DFT results

Within PBE0, the C(Si)-V(Si) associate in α-quartz silica (remark: the host may rearrange around C_Si–v_Si(-1); C_Si–v_Si can rearrange into a lower defect) is found to have a pairing energy for (C(Si)–V(Si)) (q = -1) formed from C(Si) (q = 0) + V(Si) (q = -1) (> 0 is attractive) of 1.07 eV.
The Al(La)-Si(La) associate in hexagonal lanthana was studied in r2SCAN meta-GGA, where its pairing energy for (Al(La)–Si(La)) (q = +2) formed from Al(La) (q = +1) + Si(La) (q = +1) (> 0 is attractive) equals 0.00 eV, its pairing energy for (Al(La)–Si(La)) (q = +1) formed from Al(La) (q = 0) + Si(La) (q = +1) (> 0 is attractive) equals -0.04 eV and its pairing energy for (Al(La)–Si(La)) (q = -1) formed from Al(La) (q = 0) + Si(La) (q = -1) (> 0 is attractive) equals 0.52 eV.
The H(i)-H(i) associate in c-boron nitride was studied in HSE06 hybrid DFT, where its pairing energy for Fermi energy at the valence band edge (> 0 is attractive) equals -0.39 eV, its pairing energy for Fermi energy at mid-gap (> 0 is attractive) equals 1.52 eV, its pairing energy for Fermi energy at the conduction band edge (> 0 is attractive) equals -0.09 eV and its pairing energy for neutral pair from neutral constituents (> 0 is attractive) equals 3.57 eV.
Within HSE06 hybrid DFT, the Ga(Al)-N(O) associate in θ-aluminum oxide is found to have a pairing energy for Fermi energy at the valence band edge (> 0 is attractive) of -0.63 eV, a pairing energy for Fermi energy at mid-gap (> 0 is attractive) of 0.31 eV, a pairing energy for Fermi energy at the conduction band edge (> 0 is attractive) of 0.31 eV and a pairing energy for neutral pair from neutral constituents (> 0 is attractive) of 0.26 eV.
The Al(Ge)-As(Ge) associate in tetragonal germania was studied in HSE06 hybrid DFT, where its pairing energy for Fermi energy at the valence band edge (> 0 is attractive) equals 0.21 eV, its pairing energy for Fermi energy at mid-gap (> 0 is attractive) equals 0.45 eV, its pairing energy for Fermi energy at the conduction band edge (> 0 is attractive) equals 0.20 eV and its pairing energy for neutral pair from neutral constituents (> 0 is attractive) equals 3.95 eV.
Li on Zn's site next to a vacancy of Zn in zinc-blende ZnSe in F-43m was studied in r2SCAN meta-GGA (remark: Li_Zn–v_Zn can rearrange into a lower defect), where its pairing energy for (Li(Zn)–V(Zn)) (q = -1) formed from Li(Zn) (q = -1) + V(Zn) (q = 0) (> 0 is attractive) equals 0.09 eV, its pairing energy for (Li(Zn)–V(Zn)) (q = -2) formed from Li(Zn) (q = -1) + V(Zn) (q = -1) (> 0 is attractive) equals -0.28 eV and its pairing energy for (Li(Zn)–V(Zn)) (q = -3) formed from Li(Zn) (q = -1) + V(Zn) (q = -2) (> 0 is attractive) equals -0.84 eV.
Within r2SCAN meta-GGA, the Ba(Hf)-Ca(Hf) associate in baddeleyite-type hafnia (remark: the host may rearrange around Ba_Hf–Ca_Hf(0); the host may rearrange around Ba_Hf(0); the host may rearrange around Ca_Hf(0)) is found to have a pairing energy for (Ba(Hf)–Ca(Hf)) (q = 0) formed from Ba(Hf) (q = 0) + Ca(Hf) (q = 0) (> 0 is attractive) of 1.70 eV.
Within PBE0, the Ti(In)-O(i) associate in c-indium(III) oxide is found to have a pairing energy for (Ti(In)–O(i)) (q = +2) formed from Ti(In) (q = +1) + O(i) (q = +1) (> 0 is attractive) of 0.24 eV, a pairing energy for (Ti(In)–O(i)) (q = +1) formed from Ti(In) (q = +1) + O(i) (q = 0) (> 0 is attractive) of 0.75 eV and a pairing energy for (Ti(In)–O(i)) (q = -1) formed from Ti(In) (q = +1) + O(i) (q = -2) (> 0 is attractive) of 1.32 eV.
The S(O)-Zn(i) associate in zinc oxide (ZnO) was studied in HSE06 hybrid DFT, where its pairing energy for (S(O)–Zn(i)) (q = +2) formed from S(O) (q = 0) + Zn(i) (q = +2) (> 0 is attractive) equals 0.24 eV.
The Au(Si)-Sb(Si) associate in silicon (Si) was studied in HSE06 hybrid DFT, where its pairing energy for (Au(Si)–Sb(Si)) (q = +1) formed from Au(Si) (q = 0) + Sb(Si) (q = +1) (> 0 is attractive) equals 0.24 eV, its pairing energy for (Au(Si)–Sb(Si)) (q = 0) formed from Au(Si) (q = -1) + Sb(Si) (q = +1) (> 0 is attractive) equals 0.62 eV and its pairing energy for (Au(Si)–Sb(Si)) (q = -1) formed from Au(Si) (q = -1) + Sb(Si) (q = +1) + e⁻ (> 0 is attractive) equals 0.99 eV.
Ca on Zr's site next to interstitial H in monoclinic ZrO2 in P21/c was studied in HSE06 hybrid DFT (remark: the host may rearrange around Ca_Zr–H_i(+1); the host may rearrange around Ca_Zr(0)), where its pairing energy for Fermi level at the host's own trapped hole's level (> 0 is attractive) equals 0.44 eV.
The B(Mg)-Li(Mg) associate in magnesium oxide (MgO) was studied in r2SCAN meta-GGA, where its pairing energy for (B(Mg)–Li(Mg)) (q = 0) formed from B(Mg) (q = +1) + Li(Mg) (q = -1) (> 0 is attractive) equals 1.03 eV and its pairing energy for (B(Mg)–Li(Mg)) (q = -1) formed from B(Mg) (q = 0) + Li(Mg) (q = -1) (> 0 is attractive) equals 0.35 eV.